1. Ba2N5W2 (C2/m): r2SCAN+rVV10 Fermi-level density of states 0.122 per eV per atom
2. La3OZn (Imma): r2SCAN+rVV10 Fermi-level density of states 0.63 per eV per atom
3. AsGeIr (Pmn21): r2SCAN+rVV10 Fermi-level density of states 0.022 per eV per atom